1. PbBi2MgTi2O9 (P3c1), gap: G0W0, wavelength: 450, height: 90: r2SCAN with the gap of G0W0 from r2SCAN, with independent particles n_max at 450 nm 2.52